{"compound": "gaseous ZnFBr", "system": "name: bromofluorozinc", "method": "CCSD(T)//ωB97X-D3(BJ)", "remark": "not checked against measurements", "adiabatic ionization energy [eV]": 11.16, "vertical EA [eV]": 0.35, "adiabatic electron affinity EA_ad [eV]": 1.01, "vertical detachment energy of the anion [eV]": 2.27}
{"compound": "α-cristobalite SiO2(101) with 4.9 single silanols per nm²", "system": "C atom (in C6H20HfN3O3Sn; bonded to 3 H and N; one of 6 alike) of the adsorbed product of the step Hf-O-H* + Sn(NMe2)4 → Hf-O-Sn(NMe2)3* + HNMe2 (earlier: HfCl4 binds at O-H and loses Cl as HCl, then H2O replaces the grafted group's Cl with OH, releasing HCl (three times)), coverage 0.61 per nm²", "method": "HSE06 ΔSCF on r2SCAN+rVV10 geometries", "remark": "its lab check passed, but had no case like this; the product may have lower forms", "C 1s core-electron binding energy (CEBE) from the adsorbate-free substrate's vacuum level on a scale anchored to one measured line [eV]": 291.44}
{"compound": "isolated neutral Rb–Ru atom pair", "system": "lowest-lying state found, central collision (b = 0), energy in the centre-of-mass frame", "method": "scalar-relativistic LDA", "remark": "not checked against measurements", "apsis of the collision at 1 eV [angstrom]": 1.861, "apsis of the collision at 3 eV [angstrom]": 1.764, "apsis of the collision at 10 eV [angstrom]": 1.597, "apsis of the collision at 30 eV [angstrom]": 1.390, "apsis of the collision at 100 eV [angstrom]": 1.132, "apsis of the collision at 300 eV [angstrom]": 0.901}
{"compound": "COOH* on O-precovered Mo(110), 6.2 O nm⁻²", "system": "lateral cell area: 1.12 nm²", "method": "r2SCAN+rVV10//rev-vdW-DF2", "remark": "the same calculation in rev-vdW-DF2 missed its lab check on clean surfaces", "formation energy E_f with respect to gaseous H2O, CH4 and H2 [eV]": 0.88, "adsorption energy difference from the bare surface (positive if weaker) [eV]": 0.28}